Simulation summary

compound & symmetry & functional & result \\
\hline
FePt9Zn2 & P4/mmm & DFT (r2SCAN) & Fe 3d PDOS at E_F (states/eV/Fe atom) 0.41; Pt 5d PDOS at E_F (states/eV/Pt atom) 0.80; Zn 3d PDOS at E_F (states/eV/Zn atom) 0.016 \\
C11H22N2S4 & P21 & r2SCAN+rVV10 & mean Bader charge on carbon atoms 0.12 e; mean Bader charge on hydrogen atoms 0.04 e; mean Bader charge on nitrogen atoms -1.25 e; mean Bader charge on sulfur atoms 0.07 e \\
Ta4V9 & R-3m & DFT (r2SCAN) & fractional change in magnetic moment per fractional change in volume 7.15; B 195 GPa \\
Ba2Pd2Au & Immm & DFT (r2SCAN) & interband part of Im ε(ω) at a photon energy of 0.5 eV 19; interband part of Im ε(ω) at a photon energy of 0.75 eV 23; interband part of Im ε(ω) at a photon energy of 1 eV 22; interband part of Im ε(ω) at a photon energy of 1.25 eV 16; interband part of Im ε(ω) at a photon energy of 1.5 eV 13; interband part of Im ε(ω) at a photon energy of 2 eV 12 \\